r2SCAN on PBEsol geometries gives copper atoms randomly occupying tungsten lattice sites in cubic W (tungsten) [Im-3m] (3.0 per 100 lattice sites) a rough share of the projected density of states at the Fermi level (on W) of 97 % and a rough share of the projected density of states at the Fermi level (on Cu) of 3 %.
r2SCAN on PBEsol geometries predicts that randomly placed In atoms on Ta sites in Ta [Im-3m] (12.0 per 100 lattice sites) has a rough share of the projected density of states at the Fermi level (on Ta) of 97 % and a rough share of the projected density of states at the Fermi level (on In) of 3 %.
r2SCAN on PBEsol geometries gives randomly placed Pd atoms on Cu sites in Cu [Fm-3m] (5.8 per 100 lattice sites) a rough share of the projected density of states at the Fermi level (on Cu) of 90 % and a rough share of the projected density of states at the Fermi level (on Pd) of 10 %.
r2SCAN on PBEsol geometries predicts that zinc atoms randomly occupying iridium lattice sites in cubic Ir (iridium) [Fm-3m] (12.0 per 100 lattice sites) has a rough share of the projected density of states at the Fermi level (on Ir) of 98 % and a rough share of the projected density of states at the Fermi level (on Zn) of 2 %.
r2SCAN on PBEsol geometries gives Ru50Ti50 in amorphous form (melt-quenched) (remark: a learned potential made the glass) a rough share of the projected density of states at the Fermi level (on Ru) of 53 % and a rough share of the projected density of states at the Fermi level (on Ti) of 47 %.
r2SCAN on PBEsol geometries predicts that randomly placed P atoms on Al sites in CuAl2 [I4/mcm] (2.9 per 100 lattice sites, or 4% of the Al sites) has a rough share of the projected density of states at the Fermi level (on Cu) of 54 %, a rough share of the projected density of states at the Fermi level (on Al) of 43 % and a rough share of the projected density of states at the Fermi level (on P) of 3 %.
r2SCAN on PBEsol geometries gives Ru48W12N40 in amorphous form (melt-quenched) (remark: a learned potential made the glass) a rough share of the projected density of states at the Fermi level (on Ru) of 82 %, a rough share of the projected density of states at the Fermi level (on W) of 11 % and a rough share of the projected density of states at the Fermi level (on N) of 7 %.
r2SCAN on PBEsol geometries predicts that a random distribution of hafnium vacancies in tetragonal Hf2Si (dihafnium silicide) [I4/mcm] (6.2 per 100 lattice sites, or 9% of the Hf sites) (remark: not fully relaxed) has a rough share of the projected density of states at the Fermi level (on Hf) of 95 % and a rough share of the projected density of states at the Fermi level (on Si) of 5 %.